Crystal  Case  Functional  Remark  log₁₀(k_−1/s⁻¹), reverse step, per site with θ = 1 for each reacting adsorbate, T = 300 °C
the reaction Mo(N(CH3)2)* → Mo* + N(CH3)2* on Mo(110) precovered with 10.7 O per nm²  1.12 nm² cell  harmonic transition-state theory on RPBE//rev-vdW-DF2  the layer has a lower arrangement that the search missed; the barrier may be too high, as the path starts above the reactants' lowest state; the layer rearranges into a higher form than its reference, and a lower one may exist  0.7